DFT results

compound & symmetry & system & functional & computed E$_{g}$ [eV] & measured \\
\hline
AuZrPO5 & C2/c & - & HSE06 hybrid DFT & 3.97 & - \\
MgHgSi$_{2}$As$_{4}$ & Fmm2 & - & N12-SX & 0.76 & - \\
Ga$_{2}$Te$_{3}$ & P6$_{1}$ & - & r2SCAN0 & 2.27 & Ga2Te3 (sphalerite type, F-43m): band gap = 1.1 eV \\
LaZnGeI & R-3m & - & r2SCAN+D3(BJ) & 0.68 & - \\
C$_{14}$H$_{12}$Cl$_{6}$Si$_{2}$ & P-1 & (001) biaxial strain, ε = +1% & B3LYP & 5.60 & - \\
ScAl3N4 & P-43m & - & r2SCAN meta-GGA & 3.73 & - \\
Cr3Al4 & I4/mmm & -1.6% biaxial strain in the (001) plane & SCAN+rVV10 & 0.00 & - \\
TaFeCo$_{4}$ & F-43m & at the lattice parameters of HfFeCo$_{4}$ & DFT-LDA & 0.00 & - \\